Formula  Symmetry  System  Method  Remark  Result
hydroxylated α-Al2O3(0001), with 15.3 bridging OH per nm²  -  reaction OH* + N2H4 → NHNH2* + H2O (surface group's replacement), 1.37 nm² cell  HSE06-D3(BJ)//r²SCAN+rVV10  -  calculated thin-slab band gap including surface states before the reaction 5.65 eV; slab HOMO energy vs. vacuum before reaction -6.33 eV; lowest unoccupied eigenvalue of the slab prior to the step (E_vac = 0) -0.68 eV; calculated HOMO–LUMO gap of the thin slab at the TS (including surface states) 4.66 eV
wurtzite AlN  P63mc  Li on Al's site next to Mg on Al's site, charge 0, spin 3/2, about Cs symmetry, nucleus: Mg with 4 N at 2.00 to 2.08 Å, part of the defect, 2.08 Å from the atom with the most spin  DD-PBE0 on HSE06 geometries  the isotropic part lacks core polarization  A_iso(²⁵Mg) 0.93 MHz; anisotropic ²⁵Mg hyperfine coupling constant b (A∥ = a + 2b) -0.47 MHz
gaseous Hf(OMe)3(NMe3)  -  name: trimethoxo(trimethylamine)hafnium  ωB97M-V//ωB97X-D3(BJ)  not checked against measurements; the ion is at best metastable  adiabatic electron affinity (EA_a) -0.12 eV
O vacancy near the interface of a-Al2O3 on ML MoS2  -  3-coordinated site (all Al) in amorphous Al2O3, 5.2 Å away from interface 1  HSE06+D3(BJ)  one site in one model; one charge is only metastable; not converged with the cell's size; a lower structure may be missing; this method missed its lab check; includes rebonding  configuration-coordinate difference ΔQ between the +2 and 0 charge states 6.7 amu^½ Å
molybdenum  Im-3m  periodically ordered alloy containing 1 Nb_Mo per 16 Mo lattice sites, Mo15Nb (Pm-3m), neutral cell, [100] uniaxial tension with lateral and shear stresses relaxed  DFT-r2SCAN  -  transverse strain ε_[010] under an applied tensile strain of 15% -4.1 %; transverse strain ε_[010] under an applied tensile strain of 17.5% -5.0 %
m-zirconia  -  C(O)–Cl(O), charge 0, spin 1/2, on the O site with 4 Zr at a mean 2.21 Å and the O site with 3 Zr at a mean 2.09 Å, about C1 symmetry, nucleus: Zr with 5 O at 2.06 to 2.26 Å, 1 C at 2.31 Å and 1 Cl at 2.43 Å, 2.31 Å from the atom with the most spin  PBEsol on HSE06 geometries  this charge is never the stable one  C_Q(⁹¹Zr) -24.0 MHz; atomic spin population (Voronoi partitioning) 0.034 electrons
interstitial O near the interface of amorphous SiO2 on amorphous InGaZnO4 (model 2)  -  amorphous InGaZnO4 side of interface 2, depth 4.0 Å, bound to 2 In and 1 Zn in the +2 charge state, 2 In and 1 Zn in the -2 state  DFT-HSE06  one site in one model; the glass itself may hold the carrier; the defect moves or rebonds away from this site; not converged with the cell's size; this method missed its lab check  thermodynamic transition level ε(0/-2) relative to the valence band maximum of amorphous InGaZnO4 1.87 eV; E_C − E_t (0/-2, a-InGaZnO4) 0.75 eV; thermodynamic transition level ε(0/-2) relative to the valence band maximum of amorphous SiO2 2.60 eV; E_C − E_t (0/-2, a-SiO2) 4.87 eV
gas-phase silylation reaction Sn(CH3)4 + Si2H6 → Sn(SiH3)(CH3)3 + SiH3CH3  -  -  ωB97M-V//ωB97X-D3(BJ)  not checked against measurements  enthalpy change of the reaction at 298 K -39.4 kJ mol⁻¹; reaction free energy ΔG at 100 °C and 1 bar -43.2 kJ mol⁻¹; reaction free energy ΔG at 200 °C and 1 bar -43.8 kJ mol⁻¹; reaction free energy ΔG at 300 °C and 1 bar -44.2 kJ mol⁻¹; reaction free energy ΔG at 400 °C and 1 bar -44.6 kJ mol⁻¹